Computed values

RPBE on rescaled PBEsol geometries run on cobalt (#225), free-standing 0.99 nm diameter [110] nanowire, 18 atoms per repeat, 300 K, current along the wire (remark: not checked against measurements; a lower magnetic state may have been missed) finished: G_ball (ΔE_F = -0.2 eV) = 14.4 G₀, G_ball (ΔE_F = -0.1 eV) = 13.2 G₀, G_ball (ΔE_F = +0.1 eV) = 13.8 G₀, G_ball (ΔE_F = +0.2 eV) = 13.9 G₀